Crystal; Case; Theory; Remark; Result
α-Ga₂O₃ (R-3c) with 1.56 at.% of the Ga sublattice occupied by Ce (6.5×10^20 cm^-3); periodic charge-neutral doping, pristine r2SCAN lattice constants, SOC not included; r²SCAN; "the same calculation in HSE06 missed its lab check; dopant states pin the Fermi level, so the carrier count is an estimate"; Fermi level above the valence band edge 3.982 eV
wz-CdSe (P6_3mc) with 2.78% Cl substitution on the Se sublattice, 4.9×10²⁰ cm⁻³; non-SOC calculation, ordered array of charge-neutral dopants, undoped r2SCAN+rVV10 cell parameters; r²SCAN; the same calculation in HSE06 missed its lab check; "Fermi level above the valence band edge 2.160 eV; rise of the absorption edge 1.184 eV; optical effective mass of the electrons 0.338 m_e; unscreened plasma energy 1.41 eV"
Zn₂SnO₄ (P₄₁₂₂) with 12.5% of the Sn sites occupied by Sb (1.5×10²¹ cm⁻³); periodic charge-neutral doping, pristine r2SCAN lattice constants, SOC not included; LAK on r2SCAN geometries; "the same calculation in HSE06 missed its lab check; the Fermi level is uncertain"; "Fermi level above the valence band edge 3.508 eV; rise of the absorption edge 1.240 eV"
AlAs (F-43m) with Si on 6.25% of the Al sites (1.4×10²¹ cm⁻³); periodic array of neutral dopants, at the undoped r2SCAN lattice, no spin-orbit coupling; HSE06 on r2SCAN geometries; "this method missed its lab check; the Fermi level is uncertain"; Fermi level above the valence band edge 2.449 eV
MgZnO2 (Pmc21) with Si on 3.12% of the Mg sites (6.6×10²⁰ cm⁻³); ordered alloy, periodic array of neutral dopants, at the undoped r2SCAN lattice, no spin-orbit coupling; TASK on r2SCAN geometries; "the same calculation in HSE06 missed its lab check; the Fermi level is uncertain"; "Fermi level above the valence band edge 4.636 eV; rise of the absorption edge 0.866 eV"
In-site-doped In₂O₃ (Ia-3) with [Te]/([Te] + [In]) = 3.12% (9.5×10²⁰ cm⁻³); periodically repeated neutral dopants, site with 6 O neighbors and point symmetry 3, r2SCAN lattice constants of the pristine host, no SOC; LAK on r2SCAN geometries; "the same calculation in HSE06 missed its lab check; another form is close in energy, and other methods may prefer it"; "Fermi level above the valence band edge 3.210 eV; rise of the absorption edge 1.309 eV; optical effective mass of the electrons 0.436 m_e; unscreened plasma energy 1.74 eV"
BP (space group F-43m) doped with C to 1.3×10²¹ cm⁻³ (3.12% substitution of B); periodic charge-neutral doping, pristine r2SCAN lattice constants, SOC not included; r²SCAN; "the same calculation in HSE06 missed its lab check; the Fermi level is uncertain"; Fermi level above the valence band edge 1.596 eV